Simulation summary

When Cr_Ga in GaP (at the chemical-potential limit giving the lowest formation energy, Δμ(Cr) = -0.19 eV, Δμ(Ga) = -0.08 eV (elemental references)) is calculated with r2SCAN with HSE06 band edges (remark: not checked against measurements), the energy of formation for net charge +1 with the electron chemical potential at the VBM is 1.02 eV, the energy of formation for net charge 0 with the electron chemical potential at the VBM is 1.50 eV, the energy of formation for net charge -1 with the electron chemical potential at the VBM is 2.71 eV, the energy of formation for net charge -2 with the electron chemical potential at the VBM is 4.69 eV and the formation energy ΔE_f with the Fermi level at the center of the bandgap is 1.50 eV. We ran r2SCAN+rVV10 with HSE06 band edges on Sc on Cd's site in Mg3CdTe4 in P-43m (an ordered alloy, in the growth that favours it most, with chemical potentials relative to the elements of -2.06 eV for Sc and 0 eV for Cd) (remark: not checked against measurements) and found that its energy of formation for net charge +1 with the electron chemical potential at the VBM is -0.61 eV, its energy of formation for net charge -1 with the electron chemical potential at the VBM is 5.00 eV and its formation energy ΔE_f with the Fermi level at the center of the bandgap is 0.76 eV.